At the rev-vdW-DF2 level, the dissociation of adsorbed CHNH2 into adsorbed NH2 and adsorbed CH on the Ru/Si-terminated (110) surface of CsCl-type RuSi shows a d(C–N) at the transition state for the bond being cleaved of 2.08 Å, a ν‡ (magnitude of the imaginary frequency, fixed slab) of 435 cm⁻¹, a total net Bader charge of the adsorbed species in the TS geometry of -1.39 e and a ZPE correction to E_a,fwd of -0.09 eV.

According to rev-vdW-DF2, the reaction CN* → C* + N* on Ir(111) has a d(C–N) at the transition state for the bond being cleaved of 1.79 Å, a ν‡ (magnitude of the imaginary frequency, fixed slab) of 444 cm⁻¹, a total net Bader charge of the adsorbed species in the TS geometry of -0.93 e and a ZPE correction to E_a,fwd of -0.07 eV.

At the rev-vdW-DF2 level, CNH2* dissociation into NH2* and C* on the Al-terminated γ-TiAl(110) surface shows a d(C–N) at the transition state for the bond being cleaved of 2.12 Å, a ν‡ (magnitude of the imaginary frequency, fixed slab) of 288 cm⁻¹, a total net Bader charge of the adsorbed species in the TS geometry of -2.37 e and a ZPE correction to E_a,fwd of -0.08 eV.

At the rev-vdW-DF2 level, decomposition of adsorbed CH3NCH to adsorbed CH3N and adsorbed CH on the Co(0001) surface (remark: the barrier may be too low, as DFT didn't follow the whole path) shows a d(C–N) at the transition state for the bond being cleaved of 1.93 Å, a ν‡ (magnitude of the imaginary frequency, fixed slab) of 194 cm⁻¹, a total net Bader charge of the adsorbed species in the TS geometry of -0.90 e and a ZPE correction to E_a,fwd of -0.08 eV.